1. ABC-type thermal ALD of Rh on Rh(111) (A = Rh(EtCp)(cod), B = NH3, C = H2), doses: 10 Pa for 2 s then 100 Pa for 10 s then 100 Pa for 10 s, with 5 s purges, cod: 1,5-cyclooctadiene: a mean-field microkinetic model on rev-vdW-DF2 (worse than guessing on published processes) (remark: this model missed its lab check; the model has no sink for the precursor's carbon, so any that stays limits growth; self-limited growth, with solid C favoured) net Rh GPC at 300 °C 0.33 atoms/nm²
2. thermal ALD of RhSi on Si-terminated MnP-type RhSi(011) (axes b < a < c) from [RhCl(CO)2]2, then SiH4, then H2, doses: 10 Pa for 2 s then 100 Pa for 10 s then 100 Pa for 10 s, with 5 s purges: a mean-field microkinetic model on optB88-vdW//rev-vdW-DF2 (worse than guessing on published processes) (remark: this model missed its lab check; growth from the precursor alone may be false; the model has no sink for the precursor's carbon, so any that stays limits growth; some by-products' volatility is assumed; saturation is unsure, as dense layers rebuild the surface; self-limited growth) net Rh GPC at 200 °C 5.1 atoms/nm², net Si GPC at 200 °C 6.8 atoms/nm²